Simulation summary

| Formula | Space group | Case | expt. | Theory | Result |
|---|---|---|---|---|---|
| CrF3 | R-3c, #167 | - | a = 4.989, c = 13.219 Å (VF3 type), density 3.8 g/cm³ (rhombohedral) | HSE06 | lattice parameter a 5.071 Å; unit-cell edge length c 13.21 Å; crystallographic density Dx 3.692 g cm⁻³; mean nearest-neighbor separation 1.908 Å; average distance from Cr to its 6 nearest neighbors 1.908 Å |
| wurtzite BeO | - | -1% strain applied along the [11-20] axis | unstrained BeO (wurtzite, P63mc): a = 2.7, c = 4.38 Å; unstrained BeO (α, P63mc): density 3.01 g/cm³ | r²SCAN | lattice parameter a 2.693 Å; unit-cell edge length c 4.381 Å; crystallographic density Dx 3.038 g cm⁻³; mean nearest-neighbor separation 1.638 Å; d_min(Be–first shell) 1.638 Å; largest Be–ligand distance in the first coordination shell 1.654 Å |
| Ni3La2Ge | P-6m2, #187 | ε_biax = +0.5% in the (0001) plane | - | r²SCAN | lattice parameter a 4.136 Å; unit-cell edge length c 8.176 Å; crystallographic density Dx 7.218 g cm⁻³; mean nearest-neighbor separation 2.628 Å; d_min(La–first shell) 3.109 Å; largest La–ligand distance in the first coordination shell 3.178 Å |
| NbAlO4 | P2/c, #13 | - | - | r²SCAN | lattice parameter a 4.541 Å; lattice parameter b 5.450 Å; unit-cell edge length c 4.867 Å; crystallographic density Dx 5.072 g cm⁻³; mean nearest-neighbor separation 1.891 Å; ∠(a, c) of the conventional cell 91.88 deg |
| ordered Sn0.5Ge1.5C | P3m1, #156 | ε_biax = -1.6% in the (0001) plane | - | r²SCAN | lattice parameter a 3.552 Å; unit-cell edge length c 9.086 Å; crystallographic density Dx 6.032 g cm⁻³; mean nearest-neighbor separation 2.040 Å; d_min(Sn–first shell) 2.191 Å; largest Sn–ligand distance in the first coordination shell 2.191 Å |
| AlGe | Cm, #8 | - | - | r²SCAN | lattice parameter a 7.977 Å; lattice parameter b 2.998 Å; unit-cell edge length c 7.949 Å; crystallographic density Dx 3.972 g cm⁻³; mean nearest-neighbor separation 2.486 Å; ∠(a, c) of the conventional cell 118.8 deg |
| YAgSe2 | P-421m | - | YAgSe2 (orthorhombic, AgErSe2 type, P212121): density 5.79 g/cm³ (X-ray density) | r²SCAN | lattice parameter a 6.780 Å; unit-cell edge length c 4.282 Å; crystallographic density Dx 5.984 g cm⁻³; mean nearest-neighbor separation 2.749 Å |
| ScTiCu4GaAl | P4/mmm | - | - | r²SCAN | lattice parameter a 4.276 Å; unit-cell edge length c 6.074 Å; crystallographic density Dx 6.634 g cm⁻³; mean nearest-neighbor separation 2.599 Å |
| AlSiTe3 | C2/m, #12 | ε_biax = +1% in the (001) plane | - | r2SCAN+rVV10 | lattice parameter a 6.924 Å; lattice parameter b 12.00 Å; unit-cell edge length c 7.509 Å; crystallographic density Dx 4.894 g cm⁻³; mean nearest-neighbor separation 2.540 Å; d_min(Al–first shell) 2.844 Å |
| TiFeNaS4 | Cm, #8 | at a pressure of 2.5 GPa | - | PBEsol | lattice parameter a 13.62 Å; lattice parameter b 3.271 Å; unit-cell edge length c 5.541 Å; crystallographic density Dx 3.467 g cm⁻³; mean nearest-neighbor separation 2.343 Å; average Fe-site bond length (6 nearest neighbors) 2.281 Å |
| ordered Sc0.5Al0.5N | C2/m, #12 | - | - | r²SCAN | lattice parameter a 10.58 Å; lattice parameter b 3.468 Å; unit-cell edge length c 6.183 Å; crystallographic density Dx 3.584 g cm⁻³; mean nearest-neighbor separation 1.968 Å; ∠(a, c) of the conventional cell 125.3 deg |
| SnIrCoMn | Pmmm, #47 | - | - | PBEsol | lattice parameter a 3.509 Å; lattice parameter b 3.976 Å; unit-cell edge length c 4.071 Å; crystallographic density Dx 12.42 g cm⁻³; mean nearest-neighbor separation 2.651 Å |
| HgMg3S2Se2 | R3m, #160 | - | - | r²SCAN | lattice parameter a 4.156 Å; unit-cell edge length c 40.56 Å; crystallographic density Dx 4.070 g cm⁻³; mean nearest-neighbor separation 2.515 Å |
| Ir2ZrSSe5 | Cm, #8 | - | - | r2SCAN+rVV10 | lattice parameter a 13.76 Å; lattice parameter b 3.636 Å; unit-cell edge length c 8.156 Å; crystallographic density Dx 7.775 g cm⁻³; mean nearest-neighbor separation 2.479 Å; ∠(a, c) of the conventional cell 109.1 deg |
| Pt2Ti2GeSi | R3m, #160 | - | - | r²SCAN | lattice parameter a 4.176 Å; unit-cell edge length c 40.95 Å; crystallographic density Dx 9.451 g cm⁻³; mean nearest-neighbor separation 2.543 Å; d_min(Ge–first shell) 2.564 Å; largest Ge–ligand distance in the first coordination shell 2.593 Å |
| Sr2TeBr2 | C2/m, #12 | - | - | r2SCAN+D3(BJ) | lattice parameter a 8.030 Å; lattice parameter b 4.637 Å; unit-cell edge length c 10.28 Å; crystallographic density Dx 4.156 g cm⁻³; mean nearest-neighbor separation 3.117 Å; average distance from Sr to its 6 nearest neighbors 3.194 Å |
| WTaB2 | C2, #5 | - | - | r²SCAN | lattice parameter a 3.228 Å; lattice parameter b 8.543 Å; unit-cell edge length c 3.120 Å; crystallographic density Dx 14.91 g cm⁻³; mean nearest-neighbor separation 2.116 Å; average distance from W to its 7 nearest neighbors 2.385 Å |
| Mn4Ce4SiGe3 | I4mm, #107 | at a pressure of 10 GPa | - | r²SCAN | lattice parameter a 5.807 Å; unit-cell edge length c 12.37 Å; crystallographic density Dx 8.166 g cm⁻³; mean nearest-neighbor separation 2.499 Å; d_min(Si–first shell) 2.329 Å; largest Si–ligand distance in the first coordination shell 2.329 Å |
| Pd3Sc2Mg | P4/mmm, #123 | +3.6% strain applied along the [110] axis | - | r²SCAN | lattice parameter a 3.326 Å; unit-cell edge length c 9.469 Å; crystallographic density Dx 6.876 g cm⁻³; mean nearest-neighbor separation 2.785 Å; d_min(Mg–first shell) 2.774 Å; largest Mg–ligand distance in the first coordination shell 3.326 Å |
| Rh5Pb3 | Cmmm | - | - | r²SCAN | lattice parameter a 7.518 Å; lattice parameter b 8.639 Å; unit-cell edge length c 4.229 Å; crystallographic density Dx 13.74 g cm⁻³; mean nearest-neighbor separation 2.758 Å |
| InAuRa2O4 | P4/mmm, #123 | ε_biax = +0.75% in the (110) plane | - | HSE06 | lattice parameter a 4.222 Å; unit-cell edge length c 8.630 Å; crystallographic density Dx 8.938 g cm⁻³; mean nearest-neighbor separation 2.265 Å; d_min(In–first shell) 2.111 Å; largest In–ligand distance in the first coordination shell 2.310 Å |
| Al6Ga3ZrHf2 | Fmmm, #69 | at a pressure of 4 GPa | - | r²SCAN | lattice parameter a 5.448 Å; lattice parameter b 8.940 Å; unit-cell edge length c 16.36 Å; crystallographic density Dx 6.830 g cm⁻³; mean nearest-neighbor separation 2.721 Å; d_min(Al–first shell) 2.721 Å |
| InRh2Fe | Fm-3m, #225 | - | - | r²SCAN | lattice parameter a 6.206 Å; crystallographic density Dx 10.46 g cm⁻³; mean nearest-neighbor separation 2.687 Å |
| AlGa2P2As | Imm2, #44 | ε_biax = +2% in the (010) plane | - | r²SCAN | lattice parameter a 3.986 Å; lattice parameter b 11.61 Å; unit-cell edge length c 5.636 Å; crystallographic density Dx 3.861 g cm⁻³; mean nearest-neighbor separation 2.391 Å; d_min(As–first shell) 2.463 Å |
| Mn5Si | Cmmm, #65 | at a pressure of 6 GPa | - | PBEsol | lattice parameter a 3.855 Å; lattice parameter b 8.355 Å; unit-cell edge length c 3.860 Å; crystallographic density Dx 8.089 g cm⁻³; mean nearest-neighbor separation 2.373 Å; d_min(Mn–first shell) 2.366 Å |
| Ga2Tl2S3Te | P3m1, #156 | - | - | r2SCAN+D3(BJ) | lattice parameter a 3.902 Å; unit-cell edge length c 16.29 Å; crystallographic density Dx 5.970 g cm⁻³; mean nearest-neighbor separation 2.552 Å; d_min(Ga–first shell) 2.432 Å; largest Ga–ligand distance in the first coordination shell 2.625 Å |
| Ca3Sr3GeO8 | C2/m, #12 | ε_biax = -1.5% in the (001) plane | - | r²SCAN | lattice parameter a 9.556 Å; lattice parameter b 9.575 Å; unit-cell edge length c 6.792 Å; crystallographic density Dx 4.301 g cm⁻³; mean nearest-neighbor separation 2.192 Å; d_min(Ca–first shell) 2.336 Å |
| SnIn4 | C2/m, #12 | - | - | r²SCAN | lattice parameter a 5.587 Å; lattice parameter b 3.490 Å; unit-cell edge length c 13.59 Å; crystallographic density Dx 7.244 g cm⁻³; mean nearest-neighbor separation 3.260 Å; ∠(a, c) of the conventional cell 90.52 deg |
| Au4Nb | I4/m, #87 | -2.4% strain applied along the [001] axis | - | r²SCAN | lattice parameter a 6.479 Å; unit-cell edge length c 4.136 Å; crystallographic density Dx 16.85 g cm⁻³; mean nearest-neighbor separation 2.859 Å; d_min(Au–first shell) 2.854 Å; largest Au–ligand distance in the first coordination shell 2.978 Å |
| beta-Si3N4 | P63/m | at 3 GPa | Si3N4 (β, P63/m) at ambient pressure: a = 7.595 Å, density 3.19 g/cm³ (x-ray diffraction) | r²SCAN | lattice parameter a 7.575 Å; unit-cell edge length c 2.895 Å; crystallographic density Dx 3.238 g cm⁻³; mean nearest-neighbor separation 1.725 Å; d_min(N–first shell) 1.723 Å; largest N–ligand distance in the first coordination shell 1.729 Å |
| Y5B | R-3m, #166 | - | - | PBEsol | lattice parameter a 3.547 Å; unit-cell edge length c 45.12 Å; crystallographic density Dx 4.614 g cm⁻³; mean nearest-neighbor separation 3.039 Å |
| Cs2HgClBr3 | Immm | +0.5% biaxial strain in the (100) plane | - | r²SCAN | lattice parameter a 5.501 Å; lattice parameter b 5.642 Å; unit-cell edge length c 17.64 Å; crystallographic density Dx 4.497 g cm⁻³; mean nearest-neighbor separation 3.014 Å; d_min(Cl–first shell) 2.751 Å |